Computed values

When gaseous FeS (name: iron monosulfide) is calculated with ωB97M-V//ωB97X-D3(BJ) (remark: not checked against measurements; a ground state's spin is unsure), the adiabatic ionization energy (AIE) is 8.16 eV, the adiabatic electron affinity (AEA) is 1.78 eV and the anion vertical detachment energy is 1.87 eV.
We ran r2SCAN+rVV10 on a free-standing (101) film of 5 cation layers cut from tetragonal (P42/nmc) HfO2 (indexed on a 3.6 × 3.6 × 5.2 Å cell, with 1 H2O taken up on each face per 45 Å² cell) (remark: not checked against measurements; sensitive to the arrangement of H; the k-mesh can miss a band edge) and found that its ionization energy averaged over both surfaces is 6.94 eV, its mean of the top- and bottom-surface EAs is 2.02 eV and its calculated E_gap (counting any surface states) is 4.92 eV.
When an O atom (in C4H10O3P; bonded to P; accepting an H bond from O) of reacted BuPO3H2 (split into C4H10O3P (on Zr) and H (on O)) on hydroxylated monoclinic ZrO2(-111), with 4.5 bridging OH per nm² (coverage 0.75 per nm²) is calculated with HSE06 ΔSCF on r2SCAN+rVV10 geometries (remark: not checked against measurements; other products may be lower), the core-level O 1s binding-energy shift (relative to O bonded to P in gaseous BuPO3H2) is -1.09 eV.
When gaseous GaHMeCl (name: chlorohydrido(methyl)gallium) is calculated with CCSD(T)//ωB97X-D3(BJ), the ionization energy without geometry relaxation is 10.61 eV.
We ran r2SCAN+rVV10 on MoO2Cl2 adsorbed on a full inhibitor layer of butanal (bound by butanal → C4H7O* + ½ H2; 4.0 per nm²) on pristine W(110) (lateral cell area: 1.48 nm²) (remark: not checked against measurements) and found that its E_ads of the molecule (negative = bound) is -1.62 eV.
We ran r2SCAN on an unsupported Ø 0.49 nm nanowire with [0001] axial orientation, made of Ru (P63/mmc, no. 194) (periodic cell containing 6 atoms) (remark: this method missed its lab check on elements' work functions; magnetic here, unlike the bulk, perhaps spuriously) and found that its work function Φ is 4.46 eV.
When the gas-phase reaction Si(CH3)3(OCH3) + Si(OCH3)(OSiH3)3 → Si(CH3)3(OSi(OSiH3)3) + CH3OCH3 (second reactant: a molecular model of a methoxy group; surface modeled: silica) is calculated with ωB97M-V//ωB97X-D3(BJ), the κ_Eckart (highest TS, 100 °C) is 1.3, the κ_Eckart (highest TS, 200 °C) is 1.2, the κ_Eckart (highest TS, 300 °C) is 1.1 and the κ_Eckart (highest TS, 400 °C) is 1.1.
We ran HSE06 on O vacancy with 2 added H atoms near the amorphous Al2O3/amorphous InGaZnO4 interface (at a depth of 1.5 Å in amorphous InGaZnO4 from interface 1) (remark: one site in one model) and found that its total spin moment in charge state +2 is 0.00 μB.
When the splitting of the Ge-H bond of the SiGe model compound GeH(SiH3)F-H by the F⁻ anion in water (with 3 extra explicit water molecules and 1 M etchant, via an associative route) is calculated with DLPNO-CCSD(T)/CBS//B3LYP-D4 plus ωB97M-V/SMD solvation (remark: this method missed its lab check; ωB97M-V's barriers for Ge and SiGe are far above those from measured etch rates), the Gibbs free energy barrier at 25 °C (largest rise from the reactants or any preceding minimum) is 164.3 kJ/mol and the log10(k_Eyring/s⁻¹) per bond at 25 °C with 1 mol/L etchant is -16.0.
We ran r2SCAN on an O atom (neighbours Zn at 1.98 Å (which has 5 O), In at 2.05 Å (4 O), In at 2.13 Å (5 O); 2.74 Å from the defect) at interstitial H (charge -1; as H on metal; nearest metals Zn at 1.7 Å, In at 1.9 Å, Ga at 2.9 Å, In at 3.1 Å and Ga at 3.5 Å) in amorphous InGaZnO4 (cooled at 270 K/ps) (remark: not checked against measurements; a learned potential made the glass; usually not the lowest form at this charge; includes a lasting rearrangement of the glass; without the cell's charged background, about 0.2 eV higher per unit of positive charge; with the core hole its sign may differ) and found that its O 1s binding energy shift in the initial-state approximation, relative to the O mean in the pristine film is -0.84 eV and its ΔE_B(O 1s, initial state) with respect to the same site in the defect-free cell is -0.49 eV.
We ran r2SCAN on the coherent twin boundary on (112) in Mo (Im-3m) (under 3% tensile strain along the plane's normal, counting the work against that constant stress) (remark: rough) and found that its dilatation normal to the fault plane is 0.09 Å.
We ran HSE06 on an In substitutional in diamond cubic Si (Fd-3m, no. 227) (most stable geometry for each charge state) and found that its Ω_rel at q = 0 is 12.0 Å³, its formation energy sensitivity to equibiaxial tensile strain in the (001) plane for the defect with charge 0, ∂E_form/∂ε is -92 meV/%, its rate of change of the formation energy with uniaxial-stress tensile strain along [110], q = 0, lowest value over orientations is -69 meV/% and its maximum ∂E_form/∂ε over orientations, uniaxial tension along [110] with lateral relaxation, charge state 0 is -17 meV/%.